DFT results

La2SnTe (C2/c), (001) surface by DFT (r2SCAN) => WF 3.57 eV